Computed values

With r2SCAN, we obtain for an O vacancy with added 2 F near the interface of HfO2/SiO2 on Si(001) (model 2) (0.0 Å into the Si from interface 1, the upper (001) face of Si against SiO2) (remark: one site in one model; not checked against measurements) a ΔE_rxn for passivation (ref. molecular F2, EF at Si midgap, neg. = exothermic) of -8.21 eV and a passivation reaction energy (negative if exothermic) from 2 HF, releasing H2 (Fermi level at mid-gap of Si) of -2.58 eV. With r2SCAN with semicore states, we obtain for a Ga atom (bonded to 4 O at 1.81 to 1.88 Å) in indium gallium oxide (amorphous, 1 In per 5 Ga) (undefected host, quenched structure no. 7) (remark: such values missed their lab check; a learned potential made the glass; the sign means little, as η is near 1) a C_Q(⁷¹Ga) of -18.4 MHz. With rev-vdW-DF2//r2SCAN+rVV10, we obtain for the reaction HF(g) → HF(surface, split or whole) on initially bare rutile GeO2(110), after adsorbing 0.9 HF per nm² (1.07 nm² cell) (remark: not checked against measurements; sensitive to the slab's thickness) a mean ΔE_rxn from zero up to this coverage of -1.60 eV. With r2SCAN+rVV10, we obtain for SiMe3Cl adsorbed on Si(111), with one OH on each top Si atom (molecular adsorption, coverage 0.87 nm⁻²) (remark: not checked against measurements; an idealized termination) a ΔE_ads (negative means binding) of -0.42 eV. Calculations on anatase TiO2 (I41/amd) with Hf/(Hf+Ti) = 3.12% (9.1×10²⁰ cm⁻³) (without spin-orbit coupling, periodic arrangement of neutral dopant atoms, undoped bulk r2SCAN cell dimensions) with TASK on r2SCAN geometries (remark: not checked against measurements) yield a doped-to-undoped conduction band velocity ratio at the filling level for one electron per dopant, corrected for supercell band folding of 1, a Bloch spectral weight of the unfolded CB where EF would lie if each dopant donated one electron of 95 %, a Hf contribution to the conduction band at the energy reached by filling it with one electron per dopant of 0.3 % and a host CB weight on the substitution site before doping (at EF for one electron per dopant) of 3.0 %. Calculations on the ligand transfer F* + SiHCl(CH3)2 → Cl* + SiHF(CH3)2, which hands Cl to a top Al atom (originally bonded to 5 F) on α-AlF3(11-20) (1.39 nm² cell) with transition-state theory on rev-vdW-DF2//r2SCAN+rVV10 (remark: r2SCAN+rVV10 missed its lab check on barriers; a lower path may exist; the products lie above the transition state) yield a lg(r/s⁻¹) per free surface site at 150 °C, starting from the gas at a pressure of 1 Torr of 0.4, a lg(r/s⁻¹) per free surface site at 250 °C, starting from the gas at a pressure of 1 Torr of 0.3, a lg(r/s⁻¹) per free surface site at 350 °C, starting from the gas at a pressure of 1 Torr of 0.3, a log10 of the first-order rate constant in s⁻¹ for reaction of the adsorbed reactant at 150 °C of 3.4, a log10 of the first-order rate constant in s⁻¹ for reaction of the adsorbed reactant at 250 °C of 5.1 and a log10 of the first-order rate constant in s⁻¹ for reaction of the adsorbed reactant at 350 °C of 6.3. With HSE06 on r2SCAN geometries, we obtain for an O atom (bonded to 2 In and 2 Ga; 3.02 Å from the defect) at an O vacancy (charge 0; the missing O was bonded to 1 In and 2 Ga; nearest metals In at 1.5 Å, Ga at 1.6 Å, Ga at 2.4 Å, Zn at 2.7 Å and In at 3.4 Å) in amorphous InGaZnO_x (In/Ga/Zn molar ratio 3/1/1) (remark: such values missed their lab check; a learned potential made the glass) a ¹⁷O quadrupole coupling constant (C_Q) of 3.33 MHz. Calculations on O_i point defect near the interface of a-HfO2 on a-In3GaZn2O8 (0.3 Å from interface 2 inside amorphous In3GaZn2O8, coordinated by 1 Hf + 1 In + 1 O in the 0 charge state and by 2 Hf + 1 In in the -2 state) with HSE06 (remark: one site in one model; one charge is only metastable; the glass itself may hold the carrier; not converged with the cell's size; its depth differs with its charge; this method missed its lab check; includes rebonding) yield a mass-weighted structural difference between the equilibrium geometries in charge states 0 and -1 of 26.0 amu^½ Å. Calculations on interstitial C in β-gallium sesquioxide (C2/m, monoclinic) (defect charge +4, concentration 1e20 cm⁻³, carrier-phonon scattering not included) with HSE06 (partly with r2SCAN force constants) + T-matrix and Boltzmann transport (remark: the same calculation in r2SCAN missed its lab check on dopants that give free carriers; the defect's scattering is probably a little low; the longest shear waves are probably too slow; rough, as a distortion around the defect is nearly unstable) yield a mean defect-induced phonon scattering rate at 1 THz of 290 ns⁻¹. Calculations on the conversion of CH3C(O)OOH and SiF3(SiH2CH3) to CH3COOH and SiF3(OSiH2CH3) in an aqueous medium (1 mol dm⁻³ in pure water, undissociated forms, no explicit solvent) with r2SCAN-D4/SMD//B3LYP-D4 (remark: checked against only a few measurements) yield a Gibbs free energy of reaction at 25 °C of -532.9 kJ/mol. Calculations on an O atom (bonded to 2 Ga and 1 Zn; 2.85 Å from the defect) at interstitial H (charge +1; as a hydroxyl; nearest metals Ga at 2.4 Å, Ga at 2.4 Å, Ga at 2.8 Å, Zn at 2.9 Å and Ga at 3.0 Å) in amorphous In-Ga-Zn oxide (In:Ga:Zn = 1:4:1) with r2SCAN (remark: not checked against measurements; a learned potential made the glass; without the cell's charged background, about 0.2 eV higher per unit of positive charge; with the core hole its sign may differ) yield an initial-state ΔBE(O 1s) vs. the O mean in the defect-free film of -0.37 eV and an initial-state contribution to the O 1s binding energy shift, referenced to the same atom with no defect present of -0.05 eV. With PBEsol on r2SCAN geometries, we obtain for interstitial Ti in cubic ruthenium monosilicide (Pm-3m, cubic) (remark: not checked against measurements; it pushes an atom of Si off its site) a heat of solution of Ti from bulk titanium of 5.67 eV. Calculations on a Cl atom (bonded to Si of the surface) of reacted HCl (split into Cl (on Si) and H (on N)) on bare β-Si3N4(10-10) (coverage 0.76 per nm²) with HSE06 ΔSCF on r2SCAN+rVV10 geometries (remark: not checked against measurements; other products may be lower) yield a Cl 2p3/2 BE shift (reference: Cl attached to H in HCl vapor) of -1.94 eV. Calculations on gaseous CFBr2 (name: dibromofluoromethyl radical) with binary-encounter-Bethe (BEB) theory on G0W0 levels//ωB97X-D3(BJ) (remark: not checked against measurements) yield an electron-impact TICS at 70 eV of 10.8 Å², an electron-impact TICS at 100 eV of 10.5 Å², an electron-impact TICS at 200 eV of 8.28 Å², an electron-impact TICS at 500 eV of 4.86 Å² and an electron-impact TICS at 1000 eV of 2.94 Å². With ωB97M-V/SMD//B3LYP-D4 with no outer waters, we obtain for the aqueous conversion of [La(SO4)2(H2O)7]⁻ (capped square antiprismatic, singlet, ligand bound by 2 sulfuryl O) to [La(SO4)2(H2O)5]⁻ (capped trigonal prismatic, singlet, ligand bound by 2 sulfuryl O) (balanced by liquid water; ligand, in any protonation state: sulfate) (remark: not checked against measurements) a standard Gibbs energy change (ΔG°, 25 °C) of -2.2 kJ/mol. Calculations on a Cl atom (bonded to Zr, and to Hf of the surface; one of 2 alike) of intact adsorbed ZrCl4 on clean monoclinic HfO2(001) slab (adsorption density 0.95 nm⁻²) with r2SCAN ΔSCF on r2SCAN+rVV10 geometries (remark: its lab check passed, but had no case like this; the surface is metastable, as it has a lower form; partly dissociated, with a bond stretched by over 18%; a bond of the surface opens) yield a BE(Cl 2p3/2) relative to E_vac of the surface prior to adsorption (single-line experimental calibration) of 204.13 eV. With r2SCAN+rVV10//rev-vdW-DF2, we obtain for MoCp(CO)2(NO) adsorbed on Mo(110) precovered with 6.8 O per nm² (periodic surface cell of 1.75 square nanometres) (remark: the same calculation in rev-vdW-DF2 missed its lab check on clean surfaces; an adsorbed state may be short-lived) a binding energy to the surface (negative if bound) of -6.05 eV. Calculations on a C atom (in CH3; bonded to 3 H, and to Ge of the surface) of the adsorbed product of the step Ge-H* + AlMe2(OiPr) → Ge-Me* + AlHMe(OiPr) on Ge(100)-(2×1):H with H–Ge–Ge–H dimers (adsorption density 0.78 nm⁻²) with PBEsol ΔSCF on r2SCAN+rVV10 geometries (remark: the product may have lower forms) yield a BE(C 1s) relative to E_vac of the surface prior to adsorption (single-line experimental calibration) of 288.67 eV. With r2SCAN-D4/SMD//B3LYP-D4 with no outer waters, we obtain for the aqueous conversion of [Y(SO4)2(H2O)7]⁻ (capped square antiprismatic, singlet, ligand bound by 2 sulfuryl O) to [Y(SO4)2(H2O)5]⁻ (capped trigonal prismatic, singlet, ligand bound by 2 sulfuryl O) (balanced by liquid water; ligand, in any protonation state: sulfate) (remark: not checked against measurements) a standard Gibbs energy change (ΔG°, 25 °C) of -10.0 kJ/mol. Calculations on SiBr4 + SiH2Cl2 → SiHCl2SiBr3 + HBr (silylation, gas phase) with transition-state theory with Eckart tunneling on ωB97M-V//ωB97X-D3(BJ) (remark: not checked against measurements) yield a log₁₀ of the second-order rate constant (cm³ molecule⁻¹ s⁻¹) in the infinite-pressure limit at 100 °C of -51.6, a log₁₀ of the second-order rate constant (cm³ molecule⁻¹ s⁻¹) in the infinite-pressure limit at 200 °C of -43.7, a log₁₀ of the second-order rate constant (cm³ molecule⁻¹ s⁻¹) in the infinite-pressure limit at 300 °C of -38.5 and a log₁₀ of the second-order rate constant (cm³ molecule⁻¹ s⁻¹) in the infinite-pressure limit at 400 °C of -34.9. Calculations on the reaction LaBr* + 2 Cl* → La vacancy + LaCl2Br(g) at a top La atom (originally bonded to 8 Cl) on LaCl3(10-10) (1.96 nm² cell) with RPBE//r2SCAN+rVV10 (remark: not checked against measurements) yield a desorption energy (E_des) of the etch product of 2.21 eV. Calculations on Sc replacing Zr neighboring C replacing O in monoclinic zirconium(IV) oxide (P2_1/c, monoclinic) (charge 0, spin 1/2, on the O site with 3 Zr at a mean 2.09 Å, about C1 symmetry, nucleus: Zr with 6 O at 2.04 to 2.34 Å and 1 C at 2.41 Å, 2.41 Å from the atom with the most spin) with r2SCAN on HSE06 geometries (remark: this charge is never the stable one; the isotropic part is numerically unsure by about 3 MHz; the isotropic part lacks core polarization; in a test radical the isotropic part was over 25% off the all-electron value) yield a ⁹¹Zr Fermi contact term A_iso of -17.7 MHz. Calculations on the reaction NHN* → NH* + N* on Ir(100) with rev-vdW-DF2 (remark: not checked against measurements) yield a reaction energy at infinite separation of the adsorbed species of -0.38 eV. Calculations on an O atom (bonded to 1 Ga and 2 Zn; 3.13 Å from the defect) at interstitial H (charge +1; as a hydroxyl; nearest metals Zn at 2.3 Å, Zn at 2.4 Å, Zn at 2.4 Å, Zn at 2.6 Å and Ga at 3.6 Å) in gallium zinc oxide (amorphous, 1 Ga per 1 Zn) with HSE06 on r2SCAN geometries (remark: such values missed their lab check; a learned potential made the glass) yield a ¹⁷O quadrupole coupling constant (C_Q) of 5.10 MHz. With HSE06, we obtain for Si on Ga's site next to a vacancy of As in zinc-blende GaAs (F-43m) (in its lowest form at each charge) (remark: the pair may not be bound) a charge-state +2 relaxation volume, Fermi level pinned to the valence band edge of 4.9 Å³, a relaxation volume for q = +2, EF at the CBM of 42.4 Å³, a formation energy shift per percent of tensile biaxial (001) strain, q = +2, at EF = EV of -25 meV/%, a strain sensitivity of the defect formation energy under [110] uniaxial tensile stress, signed minimum over orientations (q = +2, Fermi level at VBM) of -16 meV/% and a strain coefficient of the formation energy (tension positive) for uniaxial loading along [110] with free lateral relaxation, most positive over orientations, charge +2, Fermi level at EV of -9 meV/%. Calculations on the reaction Ni(tmeda)Cl2* → Ni(CH3N(CH2)CH2CH2N(CH3)CH3)Cl2* + H* on Al-terminated Ni2Al3(10-11) (tmeda: tetramethylethylenediamine) with harmonic transition-state theory on RPBE//rev-vdW-DF2 (remark: may be bound too weakly, as this method favours another spin; it probably has a faster way to split) yield a base-10 logarithm of the forward reaction rate constant in s⁻¹ at 200 °C of -1.3, a base-10 logarithm of the forward reaction rate constant in s⁻¹ at 300 °C of 1.2, a base-10 logarithm of the forward reaction rate constant in s⁻¹ at 400 °C of 2.9, a log₁₀(k_−1/s⁻¹), reverse step, per site with θ = 1 for each reacting adsorbate, T = 300 °C of -1.4 and a log10 of the probability of reaction per surface impingement from the gas at 300 °C of 0.0. With PBE0-D3(BJ)/SMD//B3LYP-D4, we obtain for the aqueous cleavage of the Ge-Si bond of GeH2-Si on an edge of a ten-atom cage cut from silicon and capped with H, as on a (100) face, with Si elsewhere (a cluster model of SiGe) by water (3 further explicit waters, in pure water, direct path with no adduct) (remark: this method missed its lab check; the change with temperature is unreliable; rough, as its top isn't a saddle; ωB97M-V's barriers for Ge and SiGe are far above those from measured etch rates) a log₁₀(k_TST/s⁻¹) per bond (pure H₂O, 80 °C) of -14.6 and a log₁₀(k_TST/s⁻¹) per bond (pure H₂O, 160 °C) of -11.0. With DD-PBE0 on HSE06 geometries, we obtain for S on O's site next to a vacancy of Si in alpha-quartz SiO2 (P3221) (charge -1, spin 1/2, about C1 symmetry, nucleus: O with 2 Si at 1.60 to 1.83 Å, 2.77 Å from the atom with the most spin) (remark: this charge is never the stable one) a ¹⁷O hyperfine coupling (Axx + Ayy + Azz)/3 of -4.05 MHz, an A_dip(¹⁷O) (A∥ = A_iso + 2A_dip) of -1.89 MHz, a ¹⁷O nuclear quadrupole coupling e²Qq/h of -6.61 MHz and a N↑ − N↓ in the atom's Voronoi cell of 0.013 electrons. Calculations on the step in which adsorbed Co(CH2CHCH2)(CO)3 and adsorbed H react to give adsorbed Co(CO)3 and adsorbed CH3CHCH2 on Co/Si-terminated CoSi2(110) with harmonic transition-state theory on RPBE//rev-vdW-DF2 (remark: an adsorbed state has a lower form, perhaps behind a barrier; the path may rise further; only an estimate, as no saddle converged) yield a log₁₀(k1/s⁻¹), forward step, per site with θ = 1 for each adsorbed reactant, T = 200 °C of 7.5, a log₁₀(k1/s⁻¹), forward step, per site with θ = 1 for each adsorbed reactant, T = 300 °C of 8.3 and a log₁₀(k1/s⁻¹), forward step, per site with θ = 1 for each adsorbed reactant, T = 400 °C of 8.8. Calculations on aniline adsorbed on bare tetragonal SrTiO3(001), TiO2-ended (coverage 0.83 per nm², intact) with r2SCAN+rVV10 (remark: the real surface's reconstruction is left out) yield a total Bader charge summed over the adsorbate atoms, net of nuclear charge of 0.10 e and an adsorbate-induced shift of the vacuum level of -0.72 eV. With r2SCAN+rVV10, we obtain for the ligand transfer F* + HCOOH → HCOO* + HF, which hands HCOO to a top Hf atom (originally bonded to 6 F) on HfF4(100) facet (in-plane supercell area: 1.52 nm2) (remark: the product has a lower form) a length of the newly formed O-Hf bond in the product of 2.20 Å. Calculations on In-site-doped In2O3 (Ia-3) with [Se]/([Se] + [In]) = 3.12% (9.5×10²⁰ cm⁻³) (ordered array of neutral impurities, 6 nearest-neighbor O, pure host's r2SCAN lattice, local symmetry 1, spin-orbit coupling neglected) with LAK on r2SCAN geometries (remark: not checked against measurements; another form is close in energy, and other methods may prefer it) yield a doped-to-undoped band velocity ratio at the Fermi surface, corrected for supercell band folding of 0.94, an unfolded spectral weight at the Fermi wave vector kF of 90 %, a Se-derived fraction of the band at the Fermi level EF of 1.5 % and a fraction of the band on the replaced host atom prior to doping, at the Fermi surface of 1.7 %.